Simulation summary

Within r²SCAN+rVV10, a 5-layer stack of MoS2 in AbA BaB CbC BaB AbA stacking (sites labeled bottom to top, uppercase for anions and lowercase for cations) (remark: not checked against measurements) is found to have a conduction band minimum relative to the vacuum above (at K) of -4.444 eV, a share of the conduction band minimum on layer 1 from the bottom of 0.00 %, a share of the conduction band minimum on layer 2 from the bottom of 0.00 %, a share of the conduction band minimum on layer 3 from the bottom of 100 %, a share of the conduction band minimum on layer 4 from the bottom of 0.00 % and a share of the conduction band minimum on layer 5 from the bottom of 0.00 %.
Within r²SCAN+rVV10, a 5-layer stack of BN in Ab Ba Cb Ba Ab stacking (sites lettered from the bottom, anions in capitals) (remark: not checked against measurements) is found to have a conduction band minimum relative to the vacuum above (at M) of -1.209 eV, a share of the conduction band minimum on layer 1 from the bottom of 13 %, a share of the conduction band minimum on layer 2 from the bottom of 25 %, a share of the conduction band minimum on layer 3 from the bottom of 25 %, a share of the conduction band minimum on layer 4 from the bottom of 25 % and a share of the conduction band minimum on layer 5 from the bottom of 13 %.
Within rev-vdW-DF2 with spin-orbit coupling, a 5-layer stack of WS2 in AbA CaC AbA CaC AcA stacking (sites labeled bottom to top, uppercase for anions and lowercase for cations) (remark: not checked against measurements) is found to have a conduction band minimum relative to the vacuum above (at 0.53 of the way from Γ to K) of -4.365 eV, a share of the conduction band minimum on layer 1 from the bottom of 9 %, a share of the conduction band minimum on layer 2 from the bottom of 29 %, a share of the conduction band minimum on layer 3 from the bottom of 26 %, a share of the conduction band minimum on layer 4 from the bottom of 30 % and a share of the conduction band minimum on layer 5 from the bottom of 6 %.
Within rev-vdW-DF2 with spin-orbit coupling, a 5-layer stack of WSe2 in AbA CaC BcB AbA BaB stacking (sites labeled bottom to top, uppercase for anions and lowercase for cations) (remark: not checked against measurements) is found to have a conduction band minimum relative to the vacuum above (at 0.56 of the way from Γ to K) of -4.074 eV, a share of the conduction band minimum on layer 1 from the bottom of 2 %, a share of the conduction band minimum on layer 2 from the bottom of 12 %, a share of the conduction band minimum on layer 3 from the bottom of 31 %, a share of the conduction band minimum on layer 4 from the bottom of 44 % and a share of the conduction band minimum on layer 5 from the bottom of 11 %.